Simulation summary

Cu3Pt2 in R-3m, under biaxial strain of +2.4% in the (0001) plane | PBEsol | lowest ω_opt(Γ) (< 0 if imaginary) 50.36 cm-1
Ti3Te2Se in R32, same cell size and shape as Zr3Te2Se | HISS | lowest ω_opt(Γ) (< 0 if imaginary) -75.01 cm-1
FeLaGe in I41md | PET-OMat-S (machine-learned potential) (remark: not the ground state) | lowest ω_opt(Γ) (< 0 if imaginary) 75.19 cm-1
ZnPbCdMgSe4 in I-4, ε_[110] = -1%, uniaxial | PBEsol | lowest ω_opt(Γ) (< 0 if imaginary) 37.50 cm-1 | average high-frequency dielectric constant 7.197 | long-wavelength index of refraction (isotropic average) 2.683
MoHfS2Te2 in P-3m1 | rVV10 | lowest ω_opt(Γ) (< 0 if imaginary) 30.35 cm-1
W2TiSi2C5 in R3m, +1% uniaxial strain along [0001] | r2SCAN | lowest ω_opt(Γ) (< 0 if imaginary) 50.98 cm-1
IrAlF6 in R-3 | HISS | lowest ω_opt(Γ) (< 0 if imaginary) 140.8 cm-1
MoO2I2 in C2/c | r2SCAN+rVV10 | lowest ω_opt(Γ) (< 0 if imaginary) 40.16 cm-1
K2CdSiSe4 in I-42m | PBEsol | lowest ω_opt(Γ) (< 0 if imaginary) 59.09 cm-1 | average high-frequency dielectric constant 5.484 | long-wavelength index of refraction (isotropic average) 2.342 | linear birefringence (e-ray index minus o-ray index) 0.333
ZnMg2N2 in I4/mmm | PET-OMat-S (machine-learned potential) | lowest ω_opt(Γ) (< 0 if imaginary) 156.3 cm-1
SnCuLa3Se7 in P63, under biaxial strain of -2.4% in the (0001) plane | r2SCAN | lowest ω_opt(Γ) (< 0 if imaginary) 28.66 cm-1 | average high-frequency dielectric constant 7.920 | long-wavelength index of refraction (isotropic average) 2.814
stannite CdCu2SiTe4 | B3LYP+SOC | lowest ω_opt(Γ) (< 0 if imaginary) 48.17 cm-1
Bi2S2Te in C2/m, ε_[100] = -0.75%, uniaxial | r2SCAN+D3(BJ) | lowest ω_opt(Γ) (< 0 if imaginary) 44.35 cm-1
Y2O2BrI in P4mm | MACE-MPA-0+D3(BJ) (machine-learned potential) (remark: doubtful: it relaxed to a cell whose proportions differ from the given one's by over 8%) | lowest ω_opt(Γ) (< 0 if imaginary) 71.76 cm-1
MgCaPO4F in C2/c, shear strain of +1.12% between the [100] and [010] directions | PBEsol | lowest ω_opt(Γ) (< 0 if imaginary) 47.96 cm-1 | average high-frequency dielectric constant 2.787 | long-wavelength index of refraction (isotropic average) 1.669 [lab value: unstrained MgCaPO4F (isokite, C2/c): refractive index 1.594 (at 589 nm, monoclinic)]
orthorhombic SnSe in Pnma, shear strain of +2.25% between the [010] and [100] directions | rVV10 | lowest ω_opt(Γ) (< 0 if imaginary) 23.77 cm-1